Simulation summary

dissociative electron ionisation of isolated Sn(NH2)2 (products: Sn(NH2), NH2⁺, 2 e⁻) by PBE0-D3(BJ)//ωB97X-D3(BJ) (remark: not checked against measurements) -> thermochemical onset at 0 K 14.22 eV
monoclinic HfO2 in P2_1/c, Al substitutional on Hf (Al_Hf), charge 0, spin 1/2, about C1 symmetry, nucleus: O with 3 Hf at 2.03 to 2.16 Å, 2.94 Å from the atom with the most spin by PBEsol on HSE06 geometries (remark: a lower, rearranged state exists) -> isotropic ¹⁷O hyperfine constant A_iso -2.51 MHz, oxygen-17 anisotropic hyperfine constant b, defined by A∥ = a + 2b -6.33 MHz, nuclear quadrupole coupling constant of ¹⁷O -0.91 MHz, net unpaired spin inside the atomic Voronoi polyhedron 0.039 electrons
dissociation of adsorbed SiCl3 into adsorbed SiCl2 and Cl on Mo(111) by harmonic transition-state theory on optB88-vdW//rev-vdW-DF2 (remark: the same calculation in rev-vdW-DF2 missed its lab check on barriers; further bonds break past the saddle) -> log10(kf/s⁻¹) at 200 °C 10.8, log10(kf/s⁻¹) at 300 °C 11.2, log10(kf/s⁻¹) at 400 °C 11.5, log10 of the reverse rate coefficient in s⁻¹ per surface site at 300 °C, for unit coverages of the reacting species 4.1
B3 AlAs, H substitutional on As (H_As), charge +2, H relaxed off the site, no free-carrier scattering, 1e20 defects/cm³ by HSE06 (partly with r2SCAN force constants) + T-matrix and Boltzmann transport (remark: the same calculation in r2SCAN missed its lab check on dopants that give free carriers; the defect's scattering is probably a little low) -> phonon thermal conductivity degradation (T = 300 K) 75 %, excess thermal resistivity at 300 K 30 m K/kW
isolated neutral P–Hf diatomic system, lowest electronic state found, relative to the separate atoms by scalar-relativistic LDA (remark: not checked against measurements) -> two-body interaction energy at 0.6 Å separation 820.6 eV, two-body interaction energy at 0.7 Å separation 480.6 eV, two-body interaction energy at 0.8 Å separation 296.9 eV
MoP in P-6m2, free-standing 1.68 nm thick (10-10) film, 12 atomic layers, unlike faces with the top one P-terminated, 300 K, current along [1-210] by PBEsol + non-self-consistent spin-orbit coupling on rescaled r2SCAN geometries (remark: not checked against measurements) -> width-normalised ballistic conductance for a chemical potential shift of -0.2 eV 12.3 G₀/nm, width-normalised ballistic conductance for a chemical potential shift of -0.1 eV 12.4 G₀/nm, width-normalised ballistic conductance for a chemical potential shift of +0.1 eV 11.9 G₀/nm, width-normalised ballistic conductance for a chemical potential shift of +0.2 eV 11.6 G₀/nm
polar orthorhombic HfO2 (space group 29) with a cation-site Ti fraction of 12.5%, (001) film at -2% biaxial strain, one quasi-random Hf28Ti4O64 cell, single domain, axis 1 the long one and 3 along the polarization as counted from fluorite by r2SCAN meta-GGA (remark: not checked against measurements) -> effective d33 of a film clamped by its substrate, along the film normal -1.63 pm/V
initially bare Al(111), after adsorbing 4.8 S per nm², 0.83 nm² cell by r2SCAN+rVV10 (remark: from a provisional projection) -> mean sulfur–aluminum ICOHP for added sulfur bound to 3 aluminum atoms in a face-centered cubic hollow site -4.20 eV, mean ICOBI per S–Al bond for S adsorbed in an fcc hollow and coordinated to 3 Al 0.61
fluorinated α-Al2O3(0001) surface bearing 15.3 bridging F/nm², after 0.7 O/nm² were each substituted by 2 F, reaction O(surface) + 2 HF(g) → 2 F(surface) + H2O(g), 1.37 nm² cell by RPBE//r2SCAN+rVV10 (remark: not checked against measurements; a rebuilt layer, which a real surface needn't reach) -> ΔEr averaged over coverage from 0 to this value -0.25 eV
amorphous In-Ga-Zn oxide (In:Ga:Zn = 1:1:4), Zn atom (neighbours O at 1.96, 1.97 and 2.08 Å; H at 1.65 Å; nearest metal Zn at 2.87 Å; 1.65 Å from the defect) at interstitial H (charge -1; as H on metal; nearest metals Zn at 1.7 Å, In at 2.0 Å, Zn at 2.4 Å, Zn at 3.1 Å and Ga at 3.3 Å) by HSE06 ΔSCF on r2SCAN geometries (remark: not checked against measurements; a learned potential made the glass; usually not the lowest form at this charge; without the cell's charged background, about 0.2 eV higher per unit of positive charge) -> Zn 2p chemical shift in binding energy, referenced to the average of all Zn sites in the defect-free film 0.20 eV
HF adsorbed on low-cristobalite SiO2(101) with a surface OCH3 density of 4.9 nm⁻², coverage 0.61 per nm², intact by rev-vdW-DF2//r2SCAN+rVV10 (remark: not checked against measurements) -> electronic adsorption energy ΔE_ads, exothermic negative -0.48 eV
W in Im-3m, unsupported (100) film with a thickness of 1.11 nm, made, 7 atomic layers, 300 K, current along [011] by PBEsol on rescaled r2SCAN geometries (remark: not checked against measurements; the relaxation wasn't fully converged; functionals differ widely on its moments) -> ballistic conductance per unit width G/W 13.7 G₀/nm, ballistic conductance normalised to cross-sectional area 0.960 ×10¹⁵ S/m², per-area ballistic conductance ratio (G/A)/(G/A)_bulk 1.06, (σ/τ)/(σ/τ)_bulk at equal constant τ 0.512